Formula  Space group  Case  Method  Mean isomer shift against Ir metal [mm/s]
La2Ir3AuGe4  P-4m2  recoil-free γ-ray resonance absorption by iridium-193  r2SCAN  0.25
Sc5Ir4Ga  P4/mmm  193Ir Mössbauer spectrum  r2SCAN  1.13
Nb2Ru3Ir3  Pmmm  recoil-free γ-ray resonance absorption by iridium-193  r2SCAN  1.08
Ti5Ir4Ga  P4/mmm  193Ir Mössbauer spectrum  r2SCAN  1.47
Y2Ir3AuGe4  P-4m2  193Ir Mössbauer spectrum  r2SCAN  0.26
Ir6GaAl5  Cmmm  recoil-free γ-ray resonance absorption by iridium-193  r2SCAN  -0.67
Ru3Ir5  Cmmm  recoil-free γ-ray resonance absorption by iridium-193  r2SCAN  0.57
Sr2Ir4SbAs3  P-4m2  recoil-free γ-ray resonance absorption by iridium-193  r2SCAN  -0.58
Co4Ir5  I4/mmm  recoil-free γ-ray resonance absorption by iridium-193  r2SCAN  0.66
Ge3Ir2Te3  R-3  recoil-free γ-ray resonance absorption by iridium-193  r2SCAN  -0.23
Sr6Ir2In  Immm  recoil-free γ-ray resonance absorption by iridium-193  r2SCAN  1.84
Zr2NiIr2CuAl2  P-4m2  recoil-free γ-ray resonance absorption by iridium-193  r2SCAN  1.32
RhIr8  I4/mmm  193Ir Mössbauer spectrum  r2SCAN  0.12
Sr2ZrIr4Ge3  P-4m2  193Ir Mössbauer spectrum  r2SCAN  0.41
CrCoIr3  P-1  recoil-free γ-ray resonance absorption by iridium-193  r2SCAN  0.72
Y2Ru2Ir3B4  Fmmm  recoil-free γ-ray resonance absorption by iridium-193  r2SCAN  0.89
Fe3RuIr12  P4/mmm  recoil-free γ-ray resonance absorption by iridium-193  r2SCAN  0.39
Ti2Ir3In  P4/mmm  recoil-free γ-ray resonance absorption by iridium-193  r2SCAN  0.69
Fe3RhIr12  P4/mmm  recoil-free γ-ray resonance absorption by iridium-193  r2SCAN  0.34
VW4Ir5  P4/mmm  recoil-free γ-ray resonance absorption by iridium-193  r2SCAN  0.87
RhIr5B4  C2/m  193Ir Mössbauer spectrum  r2SCAN  -0.06
IrAlSi  Amm2  193Ir Mössbauer spectrum  r2SCAN  0.94
NiIr3  I4/mmm  recoil-free γ-ray resonance absorption by iridium-193  r2SCAN  0.34
VMo2Ir3  Pmmm  recoil-free γ-ray resonance absorption by iridium-193  r2SCAN  1.13